Simulation summary

| crystal | system | theory | shortest N-Cu distance [Å] | Bader charge of the N solute [e] | expansion normal to the boundary, relative to the clean one [Å] |
|---|---|---|---|---|---|
| N at the Σ11 (113)[1-10] symmetric tilt grain boundary in fcc Cu | interstitial, 1.18 solute atoms per nm² | r²SCAN | 1.99 | -1.24 | 0.05 |